DFT results

Sr10Fe10O29 [Pmmm]; r2SCAN+U; magnetic moment 0.14 Bohr magnetons per atom